First-principles data

formula & functional & net change in energy since the start [eV] \\
\hline
Si: the Si(001) surface with 2 Br and 2 Si added, structure 978bb5 & r2SCAN meta-GGA & -0.46 \\
InP: InP with 3 P removed, in charge state +1, structure 7316fd & r2SCAN meta-GGA & -0.26 \\
ZrO2: monoclinic ZrO2 with 2 C and 1 Y added, and 1 Zr removed, in charge state −1, structure 8b97b2 & PBEsol & -0.16 \\
TiN: the TiN(001) surface with 1 N and 4 O added, structure fa8ba9 & PBEsol & -5.69 \\
MgO: MgO with 1 B, 1 C and 1 H added, and 1 O removed, in charge state +2, structure 7baf54 & PBEsol & -0.06 \\
Al2O3: α-Al2O3 with 1 N added and 3 O removed, in charge state +1, structure 148709 & PBEsol & -0.08 \\
GaN: GaN with 1 Al and 2 H added, and 1 Ga removed, in charge state +2, structure 2b1288 & r2SCAN meta-GGA & -0.34 \\
Cu: the Cu(111) surface with 2 C and 2 O added, and 1 Cu removed, structure 27d5c5 & PBEsol & -2.20 \\
SiC: 4H-SiC with 3 C, 1 P and 1 H added, and 1 Si removed, in charge state +1, structure 0d585f & PBEsol & -0.77 \\
InAs: InAs with 4 As added, in charge state +1, structure 13d643 & PBEsol & 0.65 \\
HfO2: polar orthorhombic HfO2 with 1 Si, 1 Y and 1 H added, and 2 Hf removed, structure 9c29ad & r2SCAN meta-GGA & -0.56 \\
SiO2: α-quartz with 1 B added, and 1 O and 1 Si removed, in charge state −1, structure 8ff038 & PBEsol & -4.10 \\
BN: monolayer hexagonal BN with 3 C and 1 O added, and 3 B removed, structure 185332 & r2SCAN meta-GGA & -3.73 \\
MoS2: monolayer MoS2 with 3 Mo removed, structure a89f1d & PBEsol & -0.14 \\
WS2: monolayer WS2 with 1 O and 2 H added, and 2 W removed, structure 7dd903 & PBEsol & 0.54 \\
InSe: monolayer InSe with 1 F and 2 O added, structure f609b8 & PBEsol & 0.23 \\